DFT results

r2SCAN gives Cu2SnTe3 [Imm2] (+1.6% biaxial strain in the (001) plane, other dimensions held) a lowest optical phonon at the zone centre (negative if imaginary) of 49.28 cm⁻¹.

PBEsol gives WC-type NbN (+2.4% shear deformation between [11-20] and [0001]) a lowest optical phonon at the zone centre (negative if imaginary) of 503.1 cm⁻¹.

HSE06 gives Al2BaH2 [P-3m1] a lowest optical phonon at the zone centre (negative if imaginary) of 132.4 cm⁻¹.

r2SCAN predicts that Cu2NiSc3 [Cmmm] (under 2 GPa pressure) has a lowest optical phonon at the zone centre (negative if imaginary) of 47.63 cm⁻¹.

MACE-MPA-0 (machine-learned potential) gives Ga3BP3Sb [Amm2] a lowest optical phonon at the zone centre (negative if imaginary) of 41.15 cm⁻¹.

HISS gives Pt3Ca2Si [R-3m] a lowest optical phonon at the zone centre (negative if imaginary) of 77.35 cm⁻¹.

SevenNet-l3i5 (machine-learned potential) predicts that GaIrSr2N [P4/mmm] has a lowest optical phonon at the zone centre (negative if imaginary) of 42.53 cm⁻¹.

PBEsol predicts that ZnHg4SeTe4 [R3m] has a lowest optical phonon at the zone centre (negative if imaginary) of 16.56 cm⁻¹.

PBEsol predicts that Mg3Cd4Se2Te5 [R3m] (at the lattice parameters of Hg4Mg3Se2Te5) has a lowest optical phonon at the zone centre (negative if imaginary) of 16.84 cm⁻¹.

PBEsol predicts that CaMgIn [I4/mmm] has a lowest optical phonon at the zone centre (negative if imaginary) of 65.07 cm⁻¹.

PET-OMat-S (machine-learned potential) predicts that AgLa3N3 [P4/mmm] has a lowest optical phonon at the zone centre (negative if imaginary) of 80.64 cm⁻¹.

PET-OMat-S (machine-learned potential) predicts that ordered AlSb0.5As0.5 [P4/mmm] (uniaxial [110] strain of -1.2%) has a lowest optical phonon at the zone centre (negative if imaginary) of -78.69 cm⁻¹.